DFT results

Task: estimate the r2SCAN meta-GGA result for BaZnSe₂ (space group P4₂/m).
Answer: G_VRH 12.88 GPa, Hill-averaged Young's modulus 33.18 GPa, C11 40.42 GPa, C12 12.23 GPa, C13 20.65 GPa and C33 51.75 GPa

Q: What does GGA-PBEsol give for Hf₅RuZn₄ (space group P4/mmm)?
A: The G_VRH is 56.50 GPa, the Hill-averaged Young's modulus is 149.4 GPa, the C11 is 188.4 GPa, the C12 is 121.0 GPa and the C13 is 117.7 GPa.

Q: What does EAM (force field) give for Co₄PtNi₈ (space group C2/m)?
A: The G_VRH is 73.54 GPa, the Hill-averaged Young's modulus is 195.0 GPa, the Hill-averaged Poisson ratio is 0.326, the polycrystalline longitudinal sound velocity is 5.252 km s⁻¹, the v_t (polycrystal) is 2.668 km s⁻¹ and the θ_D^el is 398.7 K.

Task: estimate the PET-MAD-S 1.6 (machine-learned potential) result for Al₂B₂P₃As (space group P3m1).
Answer: G_VRH 67.67 GPa, Hill-averaged Young's modulus 166.3 GPa, C11 181.4 GPa, C12 45.24 GPa, C13 49.07 GPa and C33 289.6 GPa

Q: What does PET-OMat-S (machine-learned potential) give for MgZn₃S₂Te₂ (space group Pm)?
A: The G_VRH is 22.26 GPa, the Hill-averaged Young's modulus is 57.78 GPa and the Hill-averaged Poisson ratio is 0.298.

Q: What does PET-OMat-S (machine-learned potential) give for LaZr₂Sn (space group Cmcm)?
A: The G_VRH is 26.42 GPa, the Hill-averaged Young's modulus is 69.33 GPa, the Hill-averaged Poisson ratio is 0.312, the polycrystalline longitudinal sound velocity is 3.840 km s⁻¹, the v_t (polycrystal) is 2.007 km s⁻¹ and the θ_D^el is 220.5 K.

Q: What does GGA-PBEsol give for BaZnS₂ (space group P4₂/m)?
A: The G_VRH is 15.51 GPa, the Hill-averaged Young's modulus is 39.84 GPa, the C11 is 48.04 GPa, the C12 is 13.39 GPa, the C13 is 23.71 GPa and the C33 is 69.09 GPa.

Q: What does PET-OMat-S (machine-learned potential) give for Ti2CoGa3 (space group P63/mmc)?
A: The G_VRH is 84.03 GPa, the Hill-averaged Young's modulus is 207.9 GPa, the C11 is 220.6 GPa, the C12 is 72.58 GPa, the C13 is 87.31 GPa and the C33 is 255.2 GPa.

Q: What does PET-OMat-S (machine-learned potential) give for IrCo₄Pt (space group P-3m1)?
A: The G_VRH is 110.3 GPa, the Hill-averaged Young's modulus is 282.7 GPa, the C11 is 410.5 GPa, the C12 is 144.3 GPa, the C13 is 112.1 GPa and the C33 is 382.8 GPa.

Task: estimate the GGA-PBEsol result for KAuC₂ (space group P4/mmm).
Answer: G_VRH 19.69 GPa, Hill-averaged Young's modulus 50.68 GPa, C11 27.48 GPa, C12 14.29 GPa, C13 1.02 GPa and C33 446.9 GPa

Q: What does PET-OMat-S (machine-learned potential) give for AgGa₂AsSeS (space group C222₁)?
A: The G_VRH is 24.19 GPa, the Hill-averaged Young's modulus is 63.27 GPa, the highest Γ-point phonon frequency of the simulation cell is 300.3 cm-1, the formation energy referenced to the I-4m2 phases of AgGa₂AsSe₂ and AgGa₂AsS₂ is -1.296 meV/atom, the Hill-averaged Poisson ratio is 0.308 and the polycrystalline longitudinal sound velocity is 4.174 km s⁻¹.

Q: What does r2SCAN meta-GGA give for NbV₂W₉ (space group Immm)?
A: The G_VRH is 124.9 GPa, the Hill-averaged Young's modulus is 327.2 GPa, the formation energy referenced to the Fm-3m phases of VW₃ and NbW₃ is 9.695 meV/atom, the Hill-averaged Poisson ratio is 0.310, the polycrystalline longitudinal sound velocity is 5.257 km s⁻¹ and the v_t (polycrystal) is 2.759 km s⁻¹.

Q: What does PET-MAD-S 1.6 (machine-learned potential) give for Sr₂PbF₆ (space group Immm)?
A: The G_VRH is 31.85 GPa, the Hill-averaged Young's modulus is 83.61 GPa, the highest Γ-point phonon frequency of the simulation cell is 328.4 cm-1, the Hill-averaged Poisson ratio is 0.313, the polycrystalline longitudinal sound velocity is 4.600 km s⁻¹ and the v_t (polycrystal) is 2.401 km s⁻¹.

Q: What does PET-MAD-S 1.6 (machine-learned potential) give for CdZnPb₂As₄ (space group I-4)?
A: The G_VRH is 23.34 GPa, the Hill-averaged Young's modulus is 60.98 GPa, the C11 is 71.81 GPa, the C12 is 42.02 GPa, the C13 is 42.78 GPa and the C33 is 73.09 GPa.

Q: What does PET-OMat-S (machine-learned potential) give for Hf₃Co₆B₃Si₂Ge (space group Fmm2)?
A: The G_VRH is 116.6 GPa, the Hill-averaged Young's modulus is 294.2 GPa, the highest Γ-point phonon frequency of the simulation cell is 542.7 cm-1, the formation energy referenced to the I4mm phases of HfCo₂BSi and HfCo₂BGe is 2.748 meV/atom, the Hill-averaged Poisson ratio is 0.262 and the polycrystalline longitudinal sound velocity is 6.072 km s⁻¹.

Q: What does MACE-MPA-0 (machine-learned potential) give for Zn₇S₃TeSe₃ (space group Cm)?
A: The G_VRH is 26.33 GPa, the Hill-averaged Young's modulus is 68.29 GPa, the highest Γ-point phonon frequency of the simulation cell is 296.0 cm-1, the formation energy referenced to the Imm2 phases of Zn₇S₃Te₄ and Zn₇S₃Se₄ is 6.871 meV/atom, the Hill-averaged Poisson ratio is 0.297 and the polycrystalline longitudinal sound velocity is 4.378 km s⁻¹.